Co3 Ir1 Ru1 (Cm) | PET-OMat-S (machine-learned potential) | modulus of rigidity (Hill average) 130.6 GPa | Young's modulus (Voigt–Reuss–Hill average) 304.8 GPa | Hill-averaged Poisson ratio 0.166
TiPt8 (I4/mmm), neutral Pt vacancy (next to 10 Pt and 2 Ti), 27-atom cell | GGA-PBE | mean outward relaxation of the nearest neighbours around the defect -0.061 Å | maximum host-atom displacement 0.103 Å
Cl6 Cs1 In1 Li1 Rb1 (F-43m), Ti replacing In (Ti_In), site fraction 1/4 | GGA-PBE | maximum site-projected spin moment 1.045 μB
C1 N1 Ta4 (P-3m1), neutral N-site vacancy (V_N), 24-atom simulation cell | SCAN | D(E) averaged from about 0.4 eV below to about 0.4 eV above EF 0.488 states/eV per atom
Cd2 S3 Se2 Zn3 (R3m), (11-20) slab, 5.9 Å thick | LAK | conduction band minimum below the vacuum level 3.51 eV
Al2 Ga1 Sb3, thin (11-20)-oriented layer, ~9 Å thick ({110} of the parent cubic lattice), outermost Sb replaced by As | PBE+D3(BJ) | ionisation energy 4.83 eV
Mg1 O2 Pb1 (P4/nmm), (100) slab, 8.0 Å thick | PBEsol+D3(BJ) (remark: doubtful: it includes the strain energy of another functional's geometry) | specific surface energy 1.38 J/m2
Hf1 N3 Zr2 (P-3m1) | LDA | D(E) averaged from about 0.4 eV below to about 0.4 eV above EF 0.302 states/eV per atom | modulus of rigidity (Hill average) 172.5 GPa | Young's modulus (Voigt–Reuss–Hill average) 431.9 GPa | elastic stiffness constant C11 510.2 GPa | elastic stiffness constant C12 159.8 GPa | elastic stiffness constant C13 201.7 GPa
tr3-calcium disilicide, (10-11) slab, 12.9 Å thick | r²SCAN (remark: doubtful: it includes the strain energy of another functional's geometry) | specific surface energy 1.06 J/m2
Li1 Mg1 O4 V1 (Cmcm), Zn replacing Li (Zn_Li), site fraction 1/4 | GGA-PBEsol | unit cell dimension a 5.617 Å | b 8.636 Å | cell parameter along the c axis 6.231 Å | average of the 4 shortest interatomic distances from the doping site 1.982 Å | relative change in volume per atom 0.922 %
Ti2CN (Cmmm), (010) surface, 4.2 Å film | GGA-PBEsol (remark: doubtful) | work function Φ 3.28 eV
Ga3TeSe2, sheet | revPBE+D3(BJ) | conduction band minimum below the vacuum level 3.51 eV
Hg5 Se4 Te1 (I-4m2), (100) slab, 4.4 Å thick | r²SCAN | ionisation energy 5.39 eV
MgGeN2 (magnesium germanium nitride) (P3m1), (11-20) slab, 11.2 Å thick | GGA-PBEsol | conduction band minimum below the vacuum level 4.12 eV
C4 Nb3 Ta1 (R-3m), (11-20) slab, 7.9 Å thick | vdW-DF-cx | D(E) averaged from about 0.2 eV below to about 0.2 eV above EF 0.519 states/eV per atom
wurtzite cadmium telluride, (10-10) slab, 8.1 Å thick | PET-OMat-S (machine-learned potential) | specific surface energy 0.17 J/m2
Ta2AsP (Imm2), (010) surface, 8.5 Å film | GGA-PBE | work function Φ 4.70 eV
As1 Ga2 P1 (R3m), neutral As self-interstitial (As_i), 32-atom simulation cell | GGA-PBEsol (remark: doubtful) | total spin magnetic moment of the cell 0.112 μB | maximum site-projected spin moment 0.029 μB
Co1 Ni5 Pt2 (Immm) | MACE-MPA-0 (machine-learned potential) | modulus of rigidity (Hill average) 96.39 GPa | Young's modulus (Voigt–Reuss–Hill average) 252.2 GPa | highest zone-center phonon frequency of the computed cell 268.4 cm⁻¹ | mixing enthalpy with respect to Cmmm PtNi3 and Cmmm PtCo3 8.59 meV atom⁻¹ | Hill-averaged Poisson ratio 0.308 | polycrystalline longitudinal sound velocity 5.282 km s⁻¹
BaMoS3 (P63/mmc), (10-10) surface, 11.5 Å film | CHGNet 0.3.0 (machine-learned potential) | specific surface energy 0.08 J/m2
Nb2CAs MAX phase, neutral As self-interstitial (As_i), relative to the pure elements, supercell of 32 atoms | GGA-PBEsol | formation energy 6.13 eV
Ge1 Sn1 (P-6m2), (0001) slab, slab thickness 14.1 Å, H-passivated | WC | calculated bandgap 0.00 eV
Ge1 Hf2 N4 (Imma) | GGA-PBE (remark: doubtful: the cell and its end members may not have kept one structure) | mixing enthalpy with respect to Fd-3m Ge3N4 and Fd-3m Hf3N4 157.9 meV atom⁻¹
beta-silicon nitride (P6_3/m), (0001) slab, 7.3 Å thick | PBE+D3(BJ) | ionisation energy 5.76 eV
HfGeSi2N4O2 (P1) | GGA-PBE (remark: doubtful) | average electron effective mass 0.52 m_e
hexagonal zinc sulfide, (10-10) slab, 6.6 Å thick | WC | calculated bandgap 2.64 eV [experiment: bulk ZnS (2H, P63mc): band gap 3.91 eV (2 K, gap at Gamma)]
PbGe5 (C2/m), (110) surface, 8.0 Å film | RPBE+D3 (remark: doubtful: it includes the strain energy of another functional's geometry) | specific surface energy 0.70 J/m2
Ge1 Si14 Sn1 (P-42m), neutral Si-site vacancy (V_Si) (site 5 of 5), relative to the pure elements, supercell of 32 atoms | GGA-PBEsol | formation energy 3.10 eV
vacancy-ordered double perovskite rubidium hexabromostannate, (111) slab, 18.4 Å thick | GGA-PBEsol | ionisation energy 6.29 eV
Mo1 Ta1 (Cmmm), (010) slab, 7.0 Å thick | GGA-PBE | work function Φ 4.70 eV
rutile VO2 (P42/mnm), (100) surface, 9.2 Å film | LDA | net spin moment 0.33 μB per atom
alpha-antimony telluride, isolated sheet, 2 monolayers | PBE+D3(BJ) | average electron effective mass 0.09 m_e